1. CsBeF3 [Pnma, #62]: r²SCAN+rVV10 ρ 3.76 g/cm3, ΔE vs. competing phases 5 meV/atom, cohesive energy Ec 4.86 eV/atom
2. Li2VF4 [Imma, #74]: r2SCAN ρ 3.18 g/cm3, ΔE vs. competing phases 23 meV/atom, cohesive energy Ec 4.70 eV/atom
3. In2SnSe [I-42d, #122]: r2SCAN ρ 5.35 g/cm3, ΔE vs. competing phases 35 meV/atom, cohesive energy Ec 2.96 eV/atom, density of states at the Fermi energy 0.00 per eV per atom
4. Gd3Pd4Si4 [Immm]: r2SCAN ρ 8.06 g/cm3, ΔE vs. competing phases 11 meV/atom, cohesive energy Ec 5.25 eV/atom, density of states at the Fermi energy 0.54 per eV per atom
5. Cu3TaTe2S2 [Cmm2, #35]: r²SCAN+rVV10 ρ 6.26 g/cm3, ΔE vs. competing phases 31 meV/atom, cohesive energy Ec 4.48 eV/atom
6. Cu2CdGeSe2S2 [Pmn2_1, #31]: r2SCAN ρ 5.19 g/cm3, ΔE vs. competing phases 13 meV/atom, cohesive energy Ec 3.42 eV/atom
7. wurtz-stannite Cu2HgSiS4: r2SCAN ρ 5.23 g/cm3, ΔE vs. competing phases -2 meV/atom, cohesive energy Ec 3.59 eV/atom [observed: density = 5.2271 g/cm³ (orthorhombic, X-ray density)]
8. Ca2Pd3Bi4 [I4/mmm, #139]: PBEsol ρ 9.23 g/cm3, ΔE vs. competing phases 41 meV/atom, density of states at the Fermi energy 0.46 per eV per atom
9. Lu3CuO6 [P-1, #2]: r²SCAN+U ρ 9.32 g/cm3, ΔE vs. competing phases 34 meV/atom
10. Sc3CuSi2 [Pnma, #62]: r²SCAN+rVV10 ρ 3.86 g/cm3, ΔE vs. competing phases 33 meV/atom, cohesive energy Ec 5.11 eV/atom, density of states at the Fermi energy 0.58 per eV per atom
11. BaCoO2 [P3121]: r²SCAN+U ρ 5.63 g/cm3, ΔE vs. competing phases -2 meV/atom
12. La2N2S [C2/c]: r²SCAN+rVV10 ρ 5.94 g/cm3, ΔE vs. competing phases -53 meV/atom, cohesive energy Ec 6.07 eV/atom